First-principles data

We ran r2SCAN+rVV10 on P42/mnm GeO2(100) on Fm-3m BaO(100) and found that its work of separation is 0.499 J/m², its minimum interfacial distance is 2.89 Å and its interface dipole (ID) is 2.13 eV.
When the cubic ScS(100)/cubic CaF₂(110) interface is calculated with r2SCAN+rVV10 with HSE06 band edges (remark: this method failed a lab check: a barrier's change between two metals on one substrate), the Schottky barrier Φ_n is 1.78 eV and the Schottky barrier Φ_p is 7.71 eV.
We ran r2SCAN with HSE06 band edges on the InP(110)–Sc₃Si₅ interface (remark: this method failed a lab check: a barrier's change between two contacts on one III–V crystal; this method failed a lab check: a barrier's change between two nitrides or other such compounds on Si or Ge) and found that its Schottky barrier Φ_n is 0.0922 eV and its Schottky barrier Φ_p is 1.24 eV.
When the rhombohedral Bi(0001)/tetragonal LaOF(101) interface is calculated with r2SCAN+rVV10 with HSE06 band edges (remark: this method failed a lab check: a barrier's change between two metals on one substrate), the Schottky barrier Φ_n is 3.31 eV and the Schottky barrier Φ_p is 3.09 eV.
When face-centered cubic Pt(110)/cubic GaAs(110) is calculated with r2SCAN+rVV10 (remark: this method failed a lab check: work of separation), the work of separation is 2.86 J/m².
When P63mc KSnAs(10-10) on Pm-3m BaSnO3(100) is calculated with r2SCAN+rVV10, the work of separation is 1.15 J/m², the minimum interfacial distance is 2.35 Å and the interface dipole (ID) is -0.923 eV.
We ran r2SCAN with HSE06 band edges on the InP(100)–V₃Si interface (remark: this method failed a lab check: a barrier's change between two contacts on one III–V crystal; this method failed a lab check: a barrier's change between two nitrides or other such compounds on Si or Ge) and found that its Schottky barrier Φ_n is 0.516 eV and its Schottky barrier Φ_p is 0.820 eV.
We ran r2SCAN+rVV10 on rhombohedral KHoS₂(0001)/trigonal MgAl₂C₂(0001) and found that its work of separation is 0.187 J/m², its minimum interfacial distance is 3.50 Å and its interface dipole (ID) is -0.422 eV.
When a V₃Ba electrode on a-HfO₂ is calculated with r2SCAN with HSE06 band edges (remark: a learned potential made the glass; doubtful), the Schottky barrier Φ_p is 4.50 eV.
We ran a dielectric-dependent hybrid+SOC on the Y₀.₅Bi₀.₅ScO₃/AgTa₀.₂₅Nb₀.₇₅O₃ heterojunction on SrTiO₃(001) and found that its barrier height for holes going from the first layer to the second layer is 0.213 eV, its computed bandgap of the first layer is 4.16 eV and its computed bandgap of the second layer is 2.38 eV.
When SrPtGa (Pnma) is calculated with r²SCAN, the computed band gap is 0.00 eV.
When Fdd2 Ba3P4(010) on R-3m Sr2NBr(0001), fit 2 is calculated with r2SCAN+rVV10, the work of separation is 0.444 J/m², the minimum interfacial distance is 3.07 Å and the interface dipole (ID) is -0.963 eV.
We ran r2SCAN+rVV10 on monoclinic HfTe₃(101)/cubic InAs(110), coincidence cell 2 and found that its minimum interfacial distance is 2.68 Å and its interface dipole (ID) is -0.0240 eV.
We ran r²SCAN on a Ca₃Ta electrode on a-HfSiO₄ (remark: a learned potential made the glass; this method failed a lab check: effective work function on HfO₂) and found that its Φ_m,eff is 3.63 eV.
When P6/mmm LaCu2(10-10) on R-3m KTbS2(10-14) is calculated with r2SCAN+rVV10, the minimum interfacial distance is 2.21 Å and the interface dipole (ID) is 1.16 eV.
When I4/mmm OsAl2(001) on P42/nmc HfO2(001) is calculated with r2SCAN+rVV10 with HSE06 band edges, the barrier height for holes going from the film to the substrate is 4.39 eV and the barrier height for electrons going from the substrate to the film is -0.884 eV.
When cubic GaSb(111)A/rhombohedral BiI₃(01-12) is calculated with r2SCAN+rVV10, the work of separation is 0.649 J/m², the minimum interfacial distance is 2.60 Å and the interface dipole (ID) is -0.273 eV.
When body-centered cubic V(100)/cubic LaP(100) is calculated with r2SCAN+rVV10, the minimum interfacial distance is 2.49 Å and the interface dipole (ID) is 0.446 eV.
When I4/mmm Rb2CaH4(001) on Ia-3 Lu2O3(100) is calculated with r2SCAN+rVV10 with HSE06 band edges, the barrier height for holes going from the film to the substrate is 0.877 eV and the barrier height for electrons going from the substrate to the film is -0.412 eV.
When Sc₅In₂Si (I4/mcm) is calculated with r²SCAN (remark: the crystal is unstable), the energy liberated by reaction with solid Al is 0.72 eV per Al atom.
When tetragonal TiAl₃(101)/wurtzite-stannite Cu₂HgSiS₄(010) is calculated with r2SCAN+rVV10, the minimum interfacial distance is 2.33 Å and the interface dipole (ID) is -0.273 eV.
We ran r2SCAN+rVV10 on tetragonal BaWO₄(101)/monoclinic TaON(100) and found that its work of separation is 0.481 J/m², its minimum interfacial distance is 2.02 Å and its interface dipole (ID) is -2.02 eV.
When a stack of two TaSe₂I₂ monolayers is calculated with r2SCAN+rVV10, the perpendicular interlayer spring constant per unit area (k_⊥) is 36.1 GPa/nm, the tangential stiffness is 8.39 GPa/nm and the interlayer gap measured between outermost atom centers is 2.63 Å.
We ran r²SCAN on Ca₂CdAs₂ (Cm) and found that its magnetization M is 0.00 μ_B/atom.
When TaN(10-10) [P-62m]/tetragonal Ga₂Te₅(100) is calculated with r2SCAN+rVV10 (remark: this method failed a lab check: work of separation), the work of separation is 2.12 J/m².
We ran r²SCAN on EuAu4Si2 (Cmmm) and found that its magnetization M is 0.00 μ_B/atom.
When a cubic MgSe₂(100)/emplectite BiCuS₂(001) heterostructure is calculated with r2SCAN+rVV10 with HSE06 band edges, the barrier height for holes going from the film to the substrate is -0.185 eV and the barrier height for electrons going from the substrate to the film is 1.28 eV.
When a rhombohedral CdCN₂(01-12)/cubic CdSe(100) heterostructure is calculated with r2SCAN+rVV10 with HSE06 band edges, the barrier height for holes going from the film to the substrate is -0.419 eV and the barrier height for electrons going from the substrate to the film is 1.79 eV.
When the InP/Al₀.₅₆₂₅Ga₀.₄₃₇₅As₀.₆₂₅Sb₀.₃₇₅ heterojunction on InP(110) is calculated with HSE06+SOC, the barrier height for electrons going from the first layer to the second layer is 0.552 eV, the barrier height for holes going from the first layer to the second layer is -0.548 eV, the computed bandgap of the first layer is 1.38 eV and the computed bandgap of the second layer is 1.39 eV.
We ran r2SCAN+rVV10 on trigonal SnS₂(0001)/orthorhombic Ca₃VN₃(010) and found that its work of separation is 0.922 J/m², its minimum interfacial distance is 2.87 Å and its interface dipole (ID) is 3.14 eV.
We ran r2SCAN+rVV10 on Pm-3m TbMg(100) on F-43m ZnSe(100) and found that its minimum interfacial distance is 2.62 Å and its interface dipole (ID) is -2.74 eV.
When MgWRh₂ (P4/mmm) is calculated with r²SCAN, the cell volume per atom is 14.8 Å³/atom.